Relaxed structures from a DFT study of the reaction Ta-O + HCl → Ta-Cl + H-O of one molecule with one Ta-O bond in amorphous Ta2O5

They can include metastable forms, forms that only their symmetry keeps from distorting, and reference structures, such as a clean host or a free molecule. Many lattices were held, and may come from another functional. Learned potentials proposed many of the starting structures, and made any amorphous part.

A cell of the film with the gas or its products, at a minimum along the reaction's path (1 Cl, 1 H, 75 O and 30 Ta atoms), relaxed in r2SCAN+rVV10:
107
Lattice="11.6248 -0.4066 0.183 -0.3969 11.5827 -0.0749 0.1841 -0.0758 10.8159" pbc="T T T"
O 0.325 11.302 0.111
O 3.846 11.421 0.258
O 0.48 7.726 0.356
O 11.079 4.924 0.452
Ta 4.898 7.598 0.5
O 7.256 4.017 0.576
O 4.301 4.07 0.861
O 9.705 9.345 0.923
O 5.78 6.035 1.041
O 3.055 7.329 1.097
Ta 10.71 -0.334 1.226
O 1.547 3.797 1.188
Ta 10.256 7.658 1.276
O 3.269 1.931 1.383
O 9.388 3.578 1.47
O 11.164 1.524 1.58
O 2.199 9.911 1.671
Ta 11.366 3.364 1.8
O 8.99 6.394 2.037
Ta 3.48 0.034 2.147
Ta 1.629 8.159 2.089
O 5.215 8.491 2.121
O 5.954 2.514 2.311
Ta 7.65 3.26 2.378
O 7.211 10.833 2.428
Ta 4.202 3.241 2.719
O 1.415 6.278 2.849
O 11.329 8 2.769
O 4.46 10.803 3.044
O 9.892 10.977 2.984
O 2.017 0.399 3.316
O 8.487 1.841 3.326
O 7.582 8.339 3.425
Ta 6.004 9.677 3.366
O 7.659 4.672 3.511
O 11.496 3.713 3.579
O 4.177 1.55 3.698
O 4.889 4.628 3.796
Ta 8.724 0.075 3.9
O 2.529 3.45 3.864
Ta 8.047 6.602 3.857
O 1.849 8.744 3.995
Ta 1.487 5.097 4.253
O 6.95 10.818 4.899
Ta 2.666 1.328 4.96
O 3.01 5.991 4.955
O 6.546 6.431 5.037
O 9.438 6.613 5.049
O 5.477 8.924 5.089
O 0.879 1.869 5.31
O 9.744 0.456 5.42
O 0.187 5.711 5.49
Ta 4.842 5.714 5.478
Ta 1.254 9.522 5.562
O 2.238 11.187 5.654
O 11.269 10.33 6.076
O 8.581 9.222 6.268
O 3.922 1.982 6.359
O 11.384 7.936 6.395
Ta 6.667 9.507 6.521
O 5.07 4.326 6.62
Ta 11.142 0.807 6.662
O 7.028 2.353 6.726
Ta 10.409 6.069 6.692
O 2.403 8.741 6.78
Cl 1.941 3.996 7.015
O 9.078 4.75 6.96
O 4.462 6.949 6.972
O 10.166 2.33 7.211
H 0.991 4.801 7.439
Ta 10.138 9.262 7.403
O 7.078 11.033 7.523
Ta 5.307 2.584 7.578
O 4.906 9.733 7.618
O 0.893 0.928 7.846
Ta 8.476 3.086 7.824
O 6.873 7.979 7.803
O 10.093 -0.364 7.939
O 9.542 7.359 7.872
Ta 3.694 8.204 8.068
O -0.047 5.987 8.157
O 0.037 9.94 8.507
O 5.244 0.953 8.585
O 6.732 3.715 8.739
O 2.779 10.547 8.796
O 8.361 1.579 9.034
O 2.273 7.342 9.045
O 8.886 9.368 9.121
Ta 1.148 11.362 9.104
Ta 8.525 -0.259 9.213
O 4.411 3.439 9.275
Ta 7.973 7.636 9.274
O 9.482 3.87 9.406
Ta 4.735 10.856 9.426
O 4.914 6.221 9.619
Ta 0.948 6.199 9.732
O 2.288 1.606 9.818
O 2.021 4.705 9.797
O 7.628 5.758 9.801
O 4.438 8.814 9.864
O 6.522 10.823 10.063
Ta 5.818 4.729 10.252
O 9.766 6.78 10.371
Ta 2.96 3.097 10.614
O 6.891 8.178 10.659
O 9.607 0.071 10.836
Ta 9.162 4.902 10.839

A cell of the film with the gas or its products, at a minimum along the reaction's path (1 Cl, 1 H, 75 O and 30 Ta atoms), relaxed in r2SCAN+rVV10:
107
Lattice="11.6248 -0.4066 0.183 -0.3969 11.5827 -0.0749 0.1841 -0.0758 10.8159" pbc="T T T"
O 0.333 11.328 0.149
O 0.482 7.715 0.346
O 3.845 11.385 0.284
O 11.066 4.945 0.456
Ta 4.855 7.594 0.539
O 7.249 4.037 0.579
O 4.308 4.042 0.836
O 9.732 9.363 0.92
O 5.741 6.022 1.033
O 3.026 7.301 1.129
O 1.532 3.808 1.159
Ta 10.714 -0.308 1.258
Ta 10.272 7.67 1.254
O 3.257 1.91 1.381
O 9.389 3.579 1.468
O 11.159 1.549 1.634
O 2.199 9.893 1.715
Ta 11.37 3.396 1.827
O 9.008 6.399 2.035
Ta 1.601 8.146 2.126
Ta 3.482 0.019 2.164
O 5.197 8.463 2.168
O 5.988 2.441 2.251
Ta 7.659 3.249 2.367
O 7.221 10.814 2.449
Ta 4.254 3.188 2.683
O 11.314 8.018 2.772
O 1.357 6.292 2.896
O 9.886 10.974 3.006
O 4.473 10.794 3.055
O 8.493 1.842 3.335
O 2.029 0.382 3.358
O 7.599 8.327 3.442
Ta 6.009 9.664 3.387
O 7.68 4.672 3.491
O 11.523 3.765 3.607
O 4.177 1.533 3.706
O 2.553 3.486 3.751
O 4.966 4.529 3.796
Ta 8.087 6.593 3.849
Ta 8.718 0.077 3.923
O 1.812 8.74 4.043
Ta 1.588 5.065 4.259
O 3.127 6.062 4.75
O 6.938 10.828 4.919
Ta 2.679 1.294 4.998
O 6.575 6.411 5.023
O 9.5 6.575 5.036
O 5.49 8.915 5.111
O 0.892 1.856 5.315
O 9.751 0.456 5.434
Ta 4.89 5.663 5.442
Ta 1.262 9.492 5.632
O 0.254 5.675 5.655
O 2.239 11.168 5.7
O 11.273 10.331 6.113
O 4.015 1.887 6.35
O 8.562 9.228 6.291
H 0.775 5.2 6.422
O 11.363 7.939 6.442
Ta 6.654 9.52 6.549
O 5.18 4.278 6.585
Ta 11.149 0.825 6.676
O 7.059 2.3 6.757
Cl 2.121 4.115 6.761
Ta 10.315 6.108 6.773
O 2.434 8.7 6.827
O 4.473 6.875 6.938
O 9.026 4.767 6.987
O 10.17 2.35 7.215
Ta 10.125 9.296 7.427
Ta 5.321 2.562 7.576
O 4.876 9.708 7.64
O 7.056 11.046 7.553
O 10.074 -0.347 7.949
O 0.876 0.942 7.869
Ta 8.473 3.064 7.852
O 9.458 7.385 7.874
O 6.831 8.003 7.853
Ta 3.748 8.108 8.089
O 11.476 5.67 8.383
O 0.014 9.944 8.539
O 5.253 0.954 8.64
O 6.741 3.706 8.757
O 2.762 10.59 8.821
O 2.286 7.294 9.041
O 8.368 1.585 9.08
O 8.871 9.383 9.149
Ta 1.129 11.374 9.132
O 4.402 3.455 9.248
Ta 8.509 -0.259 9.251
Ta 7.928 7.665 9.334
O 9.479 3.887 9.419
Ta 4.713 10.846 9.434
O 4.895 6.242 9.601
O 1.98 4.638 9.73
Ta 0.942 6.163 9.7
O 2.293 1.6 9.815
O 7.601 5.772 9.8
O 4.421 8.791 9.886
O 6.51 10.813 10.081
Ta 5.803 4.737 10.229
O 9.708 6.813 10.374
Ta 2.952 3.1 10.591
O 6.864 8.191 10.723
Ta 9.146 4.919 10.844
O 9.609 0.083 10.862

A cell of the film after the reaction (1 Cl, 1 H, 75 O and 30 Ta atoms), relaxed in r2SCAN+rVV10:
107
Lattice="11.6248 -0.4066 0.183 -0.3969 11.5827 -0.0749 0.1841 -0.0758 10.8159" pbc="T T T"
O 0.366 11.324 0.159
O 0.512 7.699 0.349
O 3.814 11.374 0.267
O 11.082 4.948 0.467
Ta 4.889 7.574 0.524
O 7.269 4.01 0.601
O 4.325 4.014 0.876
O 9.829 9.32 1.005
O 5.769 6.009 1.063
O 3.049 7.274 1.067
O 1.55 3.805 1.161
Ta 10.745 -0.329 1.276
Ta 10.29 7.591 1.264
O 3.261 1.888 1.406
O 9.411 3.569 1.482
O 11.181 1.537 1.623
O 2.189 9.829 1.72
Ta 11.388 3.379 1.831
O 8.973 6.36 2.021
Ta 1.63 8.043 2.113
Ta 3.454 -0.042 2.161
O 5.19 8.459 2.15
O 6.009 2.428 2.293
Ta 7.683 3.236 2.395
O 7.225 10.815 2.459
Ta 4.269 3.149 2.72
O 11.31 7.711 2.842
O 1.537 6.202 2.86
O 4.457 10.758 3.044
O 9.909 10.977 3.027
O 2.018 0.357 3.346
O 8.53 1.83 3.348
O -0.079 4.128 3.432
O 7.577 8.324 3.421
Ta 6.011 9.651 3.382
O 7.694 4.637 3.54
O 4.2 1.483 3.722
O 2.564 3.391 3.836
Ta 8.729 0.064 3.936
O 4.953 4.489 3.854
Ta 8.049 6.588 3.858
O 1.757 8.72 4.03
Ta 1.588 4.998 4.317
H -0.16 6.848 4.363
O 3.111 6.014 4.845
O 6.925 10.828 4.922
Ta 2.682 1.303 4.985
O 6.539 6.41 5.021
O 0.094 6.219 5.073
O 9.365 6.652 5.11
O 5.487 8.91 5.106
O 0.878 1.799 5.303
O 9.733 0.428 5.465
Ta 4.87 5.663 5.48
Ta 1.248 9.518 5.608
O 2.251 11.165 5.692
O 11.261 10.339 6.12
O 8.563 9.243 6.297
O 3.92 1.962 6.385
O 11.355 7.979 6.48
Ta 6.652 9.525 6.543
Cl 1.485 4.28 6.602
Ta 11.156 0.792 6.688
O 5.052 4.303 6.674
O 7.031 2.331 6.758
Ta 10.399 6.084 6.793
O 2.399 8.694 6.801
O 9.137 4.71 6.961
O 4.473 6.917 6.964
O 10.142 2.293 7.237
Ta 10.113 9.281 7.439
Ta 5.299 2.567 7.6
O 4.881 9.735 7.615
O 7.068 11.037 7.573
O 9.449 7.345 7.836
O 6.835 8.003 7.843
O 0.889 0.924 7.882
Ta 8.478 3.052 7.859
O 10.082 -0.362 7.984
Ta 3.718 8.168 8.067
O 11.515 5.708 8.368
O 5.231 0.935 8.617
O 0.009 9.939 8.561
O 6.74 3.696 8.767
O 2.766 10.511 8.816
O 8.365 1.573 9.097
O 2.312 7.281 9.054
Ta 1.148 11.344 9.136
O 8.879 9.347 9.161
Ta 8.519 -0.27 9.264
O 4.415 3.424 9.29
Ta 7.932 7.634 9.311
O 9.489 3.875 9.421
Ta 4.725 10.833 9.441
O 4.925 6.198 9.63
O 1.987 4.601 9.706
Ta 0.983 6.144 9.704
O 2.331 1.568 9.819
O 7.617 5.748 9.816
O 4.458 8.783 9.862
O 6.51 10.814 10.101
Ta 5.82 4.706 10.269
O 9.728 6.792 10.372
Ta 2.971 3.061 10.623
O 6.887 8.174 10.711
O 9.625 0.026 10.884
Ta 9.155 4.9 10.856

A cell of the film with the gas or its products, at a minimum along the reaction's path (1 Cl, 1 H, 75 O and 30 Ta atoms), relaxed in r2SCAN+rVV10:
107
Lattice="11.4141 -0.3485 -0.2164 -0.3485 11.3218 0.1298 -0.2164 0.1297 11.1286" pbc="T T T"
Ta 9.704 8.23 -0.082
O 3.351 2.232 0.038
O 9.531 10.361 0.017
O 10.346 6.479 0.148
O 8.595 4.307 0.272
Ta 0.301 0.061 0.539
Ta 4.98 10.038 0.524
Ta 8.536 0.564 0.556
O 6.11 5.505 0.72
O -0.104 3.71 1.15
O 6.817 10.748 1.066
Ta 10.329 4.918 1.315
O 7.791 2.057 1.38
Ta 6.887 3.812 1.355
O 8.606 8.271 1.434
O 10.287 0.772 1.48
O 5.191 3.026 1.585
O 5.053 8.58 1.804
O 1.475 1.675 1.942
Ta 3.344 2.561 1.947
O 4.208 11.189 1.968
O 2.734 4.285 2.146
O 0.571 10.443 2.209
O 0.554 5.915 2.286
Ta -0.08 2.524 2.766
O 9.86 3.523 2.799
O 9.245 5.931 2.796
O 2.172 7.955 2.83
Ta 2.362 6.026 2.936
O 10.817 8.008 2.931
O 4.255 6.335 3.034
O 7.226 4.314 3.066
Ta 8.969 7.9 3.32
Ta 5.269 7.922 3.531
O 3.743 1.801 3.598
Ta 1.067 9.275 3.624
O 7.065 7.471 3.71
Ta 4.568 -0.014 3.769
O 8.725 9.81 3.889
O 10.579 0.991 3.955
O 5.329 9.79 4.057
O 2.486 10.476 4.093
O 0.837 3.402 4.172
Ta 8.861 4.519 4.227
O 6.233 1.053 4.29
O 2.045 5.739 4.751
O 8.431 2.831 4.946
O -0.162 10.047 5.009
O 10.557 4.841 5.114
Ta 9.65 10.867 5.104
O 9.493 7.527 5.24
O 4.139 7.887 5.185
H 1.908 0.314 5.317
O 7.857 5.435 5.571
O 1.301 8.138 5.599
Ta 7.01 1.879 5.716
O 4.262 0.017 5.838
Ta 0.8 4.358 5.881
O 8.642 0.528 6.053
O 5.673 3.148 6.143
O 2.55 3.368 6.21
Ta 2.926 6.981 6.243
Cl 1.253 0.834 6.31
O 4.17 5.48 6.357
Ta -0.29 8.78 6.677
O 9.842 9.816 6.763
Ta 8.591 6.605 6.855
Ta 4.104 3.725 7.066
O 7.345 7.901 7.129
O -0.061 3.42 7.214
O 1.516 5.695 7.211
O 6.519 0.707 7.273
O 10.362 7.004 7.504
O 7.989 2.651 7.738
Ta 4.403 11.238 7.684
O 5.192 9.531 7.899
Ta 8.539 0.704 8.092
O 4.251 1.844 8.123
O 3.098 7.429 8.053
O 0.795 9.331 8.084
O 10.335 1.012 8.208
O 8.175 5.352 8.311
O 7.693 10.31 8.728
O 2.738 10.787 8.673
O 1.796 2.15 8.774
O 3.841 4.596 8.787
Ta 6.618 8.673 8.851
Ta 0.081 2.926 9.123
O 5.847 6.825 9.134
Ta 2.113 6.063 9.224
Ta 8.12 3.783 9.307
O 9.951 3.59 9.498
O 1.04 4.582 9.614
O 8.39 8.024 9.646
Ta 3.153 1.234 9.71
Ta 1.612 9.465 9.838
O 8.145 1.468 9.949
O 1.222 7.536 9.949
O 6.245 3.87 9.976
O 4.861 0.275 10.182
Ta 5.109 5.505 10.152
O 5.916 9.102 10.511
O -0.019 1.769 10.648
O 3.366 6.083 10.695
O 1.489 11.323 10.756
O 3.182 9.277 10.859
O -0.132 9.592 10.858

A cell of the film with the gas or its products, at a minimum along the reaction's path (1 Cl, 1 H, 75 O and 30 Ta atoms), relaxed in r2SCAN+rVV10:
107
Lattice="11.4141 -0.3485 -0.2164 -0.3485 11.3218 0.1298 -0.2164 0.1297 11.1286" pbc="T T T"
O 3.389 2.216 0.029
O 9.525 10.409 -0.041
O 10.368 6.529 0.172
O 8.567 4.343 0.301
Ta 0.298 0.095 0.501
Ta 4.958 10.08 0.516
Ta 8.524 0.575 0.606
O 6.053 5.495 0.762
O 11.269 3.367 0.921
O 6.806 10.758 1.109
Ta 10.339 4.967 1.343
O 7.821 2.078 1.438
Ta 6.881 3.827 1.398
O 10.312 0.751 1.462
O 8.762 8.378 1.497
O 5.215 2.977 1.646
O 4.561 -0.05 1.819
O 5.008 8.604 1.8
O 1.464 1.619 1.927
Ta 3.376 2.455 1.952
O 2.765 4.193 2.126
O 0.624 10.323 2.08
O 0.587 5.867 2.299
O 2.234 7.847 2.642
Ta -0.082 2.548 2.734
O 9.857 3.559 2.806
O 9.265 5.973 2.796
Ta 2.434 5.927 2.901
O 4.308 6.305 3.049
O 7.226 4.366 3.093
O 10.895 7.953 3.108
Ta 9.008 8.008 3.398
Ta 5.3 7.934 3.509
Ta 1.177 9.166 3.453
O 3.723 1.746 3.638
O 7.116 7.521 3.688
Ta 4.597 -0.041 3.779
O 10.432 1.089 3.876
O 5.42 9.8 4.041
O 8.956 9.834 4.027
O 2.623 10.287 3.992
O 0.842 3.388 4.152
Ta 8.891 4.579 4.223
O 6.256 1.062 4.315
O 2.098 5.686 4.721
O 8.438 2.887 4.957
O 0.129 10.155 4.976
O 10.605 4.87 5.074
O 4.168 7.889 5.151
O 9.512 7.48 5.281
Ta 9.762 11.07 5.258
H 0.782 10.786 5.393
O 7.88 5.43 5.628
O 1.331 8.052 5.553
Ta 7.025 1.925 5.72
O 4.226 -0.008 5.817
Ta 0.813 4.342 5.869
O 8.685 0.594 6.115
O 5.659 3.157 6.133
O 2.533 3.329 6.222
Ta 2.958 6.962 6.21
Cl 0.769 0.987 6.346
O 4.19 5.456 6.332
Ta -0.249 8.658 6.648
O 9.917 9.709 6.684
Ta 8.588 6.6 6.908
Ta 4.091 3.715 7.066
O 6.511 0.706 7.246
O 1.543 5.688 7.184
O 7.336 7.899 7.153
O -0.131 3.55 7.252
O 10.389 6.958 7.542
Ta 4.393 11.241 7.657
O 7.921 2.692 7.79
O 5.169 9.534 7.907
O 3.125 7.415 8.02
O 0.855 9.28 8.005
O 4.256 1.846 8.097
Ta 8.462 0.754 8.176
O 10.247 1.082 8.292
O 8.158 5.387 8.381
O 2.712 10.82 8.628
O 7.678 10.317 8.715
O 1.806 2.242 8.768
O 3.836 4.607 8.782
Ta 6.596 8.681 8.864
Ta 0.06 2.981 9.114
Ta 2.113 6.079 9.202
O 5.825 6.842 9.184
Ta 8.093 3.816 9.369
O 9.922 3.591 9.547
O 0.999 4.638 9.616
Ta 3.131 1.26 9.672
O 8.356 8.027 9.676
Ta 1.616 9.489 9.787
O 1.235 7.564 9.914
O 8.072 1.495 10.012
O 6.212 3.874 10.021
O 4.85 0.28 10.152
Ta 5.081 5.506 10.179
O 5.915 9.149 10.524
O 0.026 1.803 10.64
O 3.333 6.08 10.704
O -0.155 9.631 10.742
O 1.489 11.343 10.711
O 3.171 9.308 10.833
Ta 9.51 8.405 11.021

A cell of the film after the reaction (1 Cl, 1 H, 75 O and 30 Ta atoms), relaxed in r2SCAN+rVV10:
107
Lattice="11.4141 -0.3485 -0.2164 -0.3485 11.3218 0.1298 -0.2164 0.1297 11.1286" pbc="T T T"
Ta 9.693 8.24 -0.054
O 3.463 2.387 0.038
Cl 3.322 6.16 0.073
O 9.508 10.327 0.129
O 10.509 6.565 0.241
Ta 8.528 0.537 0.493
Ta 4.933 10.127 0.545
Ta 0.317 0.097 0.606
O 8.568 4.64 0.654
O 5.789 5.233 0.747
O 11.272 3.405 0.909
O 6.766 10.847 1.146
O 7.959 2.113 1.308
Ta 10.278 4.968 1.335
Ta 6.907 3.762 1.426
O 10.295 0.77 1.536
O 8.6 8.203 1.456
O 5.011 8.644 1.848
O 4.495 -0.064 1.879
O 1.46 1.681 1.85
O 5.28 2.808 1.852
Ta 3.416 2.491 2.004
H 4.924 5.868 2.186
O 0.636 10.432 2.246
O 2.856 4.215 2.294
O 0.604 5.848 2.43
Ta -0.082 2.548 2.722
O 9.927 3.543 2.861
O 9.325 5.971 2.923
O 4.427 6.27 2.946
O 2.22 7.909 2.902
Ta 2.333 5.992 2.957
O 10.841 8.038 3.001
O 7.268 4.404 3.116
Ta 8.991 7.898 3.348
Ta 5.313 8.069 3.582
O 3.593 1.724 3.709
Ta 1.099 9.274 3.674
Ta 4.535 0.02 3.816
O 7.073 7.522 3.751
O 8.757 9.852 3.753
O 10.632 1.068 4.037
O 2.607 10.308 4.122
O 6.227 1.053 4.183
O 0.911 3.334 4.172
O 5.417 9.849 4.162
Ta 8.904 4.513 4.276
O 2.075 5.696 4.782
O 8.384 2.807 4.909
Ta 9.608 10.901 5.013
O 4.069 7.831 5.087
O -0.086 10.223 5.054
O 10.604 4.804 5.151
O 9.463 7.659 5.297
Ta 6.965 1.853 5.645
O 7.93 5.462 5.624
O 1.245 8.173 5.612
O 4.231 0.03 5.884
O 8.518 0.449 5.941
O 5.524 3.057 5.943
Ta 0.853 4.235 5.867
Ta 2.851 7.011 6.231
O 2.548 3.419 6.444
O 4.128 5.545 6.429
Ta -0.304 8.922 6.699
O 9.835 9.976 6.742
Ta 8.602 6.672 6.893
Ta 4.266 3.82 7.137
O -0.114 3.348 7.188
O 1.382 5.767 7.173
O 7.211 7.811 7.202
O 6.472 0.672 7.263
O 7.93 2.566 7.527
Ta 4.702 -0.058 7.605
O 10.357 7.172 7.556
Ta 8.46 0.529 7.993
O 2.995 7.47 8.025
O 5.112 9.535 8.012
O 10.229 0.997 8.136
O 0.775 9.528 8.068
O 4.212 1.899 8.178
O 5.843 4.315 8.301
O 8.317 5.398 8.324
O 7.714 10.125 8.606
O 2.681 10.891 8.71
O 1.655 2.229 8.892
O 3.474 4.778 8.946
Ta 6.524 8.598 8.93
Ta 7.853 3.721 8.996
Ta -0.14 2.905 9.097
Ta 1.836 6.065 9.075
O 5.77 6.789 9.394
O 9.59 3.364 9.546
O 0.65 4.705 9.524
Ta 3.086 1.356 9.731
O 8.324 7.964 9.736
O 7.973 1.192 9.822
O 1.121 7.642 9.821
Ta 1.575 9.55 9.848
Ta 5.145 5.183 9.981
O 4.802 0.323 10.229
O 6.488 3.667 10.421
O -0.19 1.71 10.609
O 5.924 9.212 10.573
O 1.845 0.098 10.694
O 3.142 9.339 10.871
O -0.146 9.678 10.863

A cell of the film after the reaction (1 Cl, 1 H, 75 O and 30 Ta atoms), relaxed in r2SCAN+rVV10:
107
Lattice="11.6248 -0.4066 0.183 -0.3969 11.5827 -0.0749 0.1841 -0.0758 10.8159" pbc="T T T"
Cl 1.355 9.462 0.139
O 10.908 4.406 0.245
O 0.298 0.284 0.264
O 3.862 11.337 0.344
O 0.377 6.984 0.438
H 0.634 1.154 0.607
O 7.051 4.037 0.551
Ta 4.992 7.784 0.638
O 9.803 9.102 0.64
O 1.015 2.812 0.795
O 4.06 4.174 0.862
O 5.668 6.088 0.986
Ta 9.685 10.903 1.167
Ta 10.45 7.445 1.3
O 3.322 1.894 1.425
O 3.216 7.464 1.375
O 9.115 3.482 1.451
Ta 11.042 3.036 1.699
O 10.332 1.29 2.043
O 7.857 10.926 2.013
O 9.199 6.301 2.133
O 5.483 8.792 2.102
O 5.805 2.486 2.16
Ta 3.87 0.143 2.314
Ta 1.844 8.361 2.341
Ta 7.447 3.29 2.436
O 2.917 9.919 2.428
O -0.122 8.542 2.496
Ta 4.128 3.322 2.702
O 5.192 11.285 2.895
O 1.49 6.469 2.96
O 10.152 10.653 3.011
Ta 6.547 9.96 3.233
O 11.483 3.845 3.267
O 7.823 8.39 3.256
O 2.232 0.431 3.407
O 7.554 4.808 3.446
O 8.252 2.005 3.506
O 2.403 3.587 3.553
Ta 9.311 0.399 3.783
O 4.219 1.703 3.843
O 4.905 4.675 3.754
Ta 8.07 6.647 3.879
Ta 1.39 5.123 4.161
O 1.871 8.646 4.307
O 7.596 11.02 4.567
O 5.769 9.277 4.902
O 6.505 6.591 4.978
O 9.472 6.575 5.046
O 10.433 0.96 5.094
Ta 2.728 1.199 5.099
O 2.917 5.691 5.169
O 0.133 5.475 5.53
Ta 4.821 5.679 5.46
O 1.178 2.036 5.723
O 2.379 11.084 5.822
Ta 1.346 9.432 5.875
O -0.246 10.743 6
O 8.483 9.036 6.209
O 3.925 2.028 6.426
O 11.36 7.887 6.406
O 6.929 2.401 6.616
Ta 6.558 9.203 6.62
O 5.056 4.366 6.655
Ta 10.418 5.998 6.715
Ta 11.224 0.905 6.845
O 4.575 7.064 6.795
O 8.996 4.754 6.888
O 2.394 8.549 7.115
O 10.142 2.347 7.293
Ta 10.053 9.248 7.283
O 6.942 10.861 7.277
O 9.911 -0.359 7.619
Ta 5.285 2.566 7.613
Ta 8.357 3.111 7.723
O 4.86 9.495 7.766
O 9.572 7.326 7.897
O 6.89 7.721 7.88
O 0.723 0.978 8.187
O 11.425 5.438 8.334
Ta 3.784 7.835 8.3
O -0.115 9.976 8.524
O 5.238 0.908 8.566
O 6.664 3.768 8.679
O 2.701 10.63 8.688
O 8.126 1.519 8.793
Ta 8.375 -0.29 9.028
O 8.801 9.386 8.951
O 2.253 6.938 9.089
O 4.409 3.391 9.318
Ta 8.077 7.579 9.327
Ta 1.043 11.259 9.264
O 9.253 3.779 9.357
Ta 4.553 10.828 9.396
O 4.824 6.3 9.466
O 1.918 4.293 9.736
Ta 0.861 5.811 9.672
O 2.619 1.308 9.789
O 7.505 5.745 9.798
O 6.415 10.752 9.877
O 4.322 8.778 9.994
Ta 5.698 4.785 10.204
O 9.685 6.624 10.412
O 9.476 0.064 10.547
Ta 2.933 2.873 10.626
O 6.964 8.208 10.661
Ta 9.005 4.786 10.807

A cell of the film after the reaction (1 Cl, 1 H, 75 O and 30 Ta atoms), relaxed in r2SCAN+rVV10:
107
Lattice="11.4141 -0.3485 -0.2164 -0.3485 11.3218 0.1298 -0.2164 0.1297 11.1286" pbc="T T T"
O 3.308 2.306 -0.026
Ta 9.803 8.232 -0.001
O 9.598 10.372 0.018
O 10.4 6.478 0.193
O 8.681 4.322 0.267
Ta 5.064 10.041 0.462
Ta 0.343 0.099 0.58
Ta 8.583 0.577 0.561
O 6.223 5.589 0.653
O 6.888 10.73 1.04
O -0.072 3.726 1.221
O 7.761 2.077 1.302
Ta 6.893 3.839 1.276
Ta 10.33 4.915 1.372
O 10.284 0.79 1.546
O 5.148 3.184 1.464
O 8.684 8.273 1.471
O 4.679 -0.049 1.712
O 5.042 8.652 1.771
O 1.476 1.685 1.917
Ta 3.313 2.68 1.872
O 2.664 4.366 2.136
O 0.561 5.991 2.285
O 0.446 10.491 2.304
Ta -0.055 2.515 2.814
O 9.84 3.472 2.836
O 4.241 6.378 2.824
O 9.281 5.911 2.853
Ta 2.347 6.123 2.948
O 7.241 4.319 3.004
O 2.177 8.058 2.989
O 10.855 8.07 3.048
Ta 9.013 7.821 3.364
O 3.822 1.916 3.474
Ta 5.261 7.915 3.471
Ta 4.617 0.079 3.603
O 7.069 7.531 3.662
Ta 1.066 9.42 3.728
O 6.423 1.026 3.919
O 8.774 9.806 3.864
O 2.506 10.684 3.868
O 10.667 1.02 4.092
O 5.161 9.755 4.088
O 0.867 3.451 4.166
Ta 8.772 4.357 4.267
O 2.06 5.758 4.76
O 8.175 2.793 5.044
O 4.228 7.594 5.103
Ta 9.593 10.867 5.111
O 10.482 4.749 5.159
O -0.059 10.219 5.186
O 9.49 7.577 5.288
O 7.834 5.506 5.48
Ta 6.751 1.626 5.623
O 1.11 8.02 5.623
O 4.726 0.627 5.676
Ta 0.8 4.383 5.876
O 8.511 0.484 6.009
O 5.659 3.109 6.111
O 2.487 3.298 6.236
Ta 2.874 7.05 6.239
O 4.091 5.452 6.359
Cl 2.953 9.701 6.358
Ta 8.579 6.571 6.837
Ta -0.339 8.805 6.752
O 9.776 9.856 6.784
Ta 4.088 3.725 7.002
O -0.03 3.391 7.189
O 1.532 5.726 7.22
O 7.366 7.897 7.157
Ta 4.657 -0.058 7.429
O 6.493 0.546 7.359
O 10.326 6.996 7.537
O 7.928 2.597 7.786
Ta 8.531 0.716 8.056
O 10.326 1.011 8.13
O 4.212 1.772 8.069
O 3.246 7.337 8.085
H 4.443 8.726 8.096
O 5.136 9.438 8.061
O 0.708 9.363 8.188
O 8.163 5.302 8.269
O 1.761 1.97 8.706
O 3.914 4.522 8.778
O 7.711 10.305 8.768
O 2.723 10.802 8.754
Ta 6.831 8.624 8.952
Ta 0.126 2.878 9.073
O 5.886 6.828 9.104
Ta 2.167 6.022 9.227
Ta 8.167 3.748 9.307
O 9.999 3.58 9.441
O 1.123 4.504 9.582
Ta 3.18 1.223 9.716
O 8.513 7.98 9.681
O 8.226 1.448 9.947
O 1.291 7.515 9.929
Ta 1.639 9.472 9.895
O 4.901 0.285 10.136
O 6.31 3.848 10.052
Ta 5.163 5.497 10.124
O -0.045 1.765 10.635
O 6.031 9.032 10.562
O 3.423 6.041 10.688
O 3.263 9.251 10.802
O 1.541 11.327 10.854
O -0.038 9.564 10.996
